First-principles data

When the gas-phase dissociative ionization e⁻ + n-C4H10 → nPr⁺ (rearranged) + CH3 + 2 e⁻ (parent molecule: butane) is calculated with PBE0-D3(BJ)//ωB97X-D3(BJ), the thermodynamic threshold (T = 0 K) is 10.86 eV. We ran ωB97M-V//ωB97X-D3(BJ) on the gas-phase dissociative electron attachment e⁻ + SnMe2I → SnMeI + CH3⁻ (remark: not checked against measurements) and found that its thermodynamic threshold (T = 0 K) is 1.36 eV.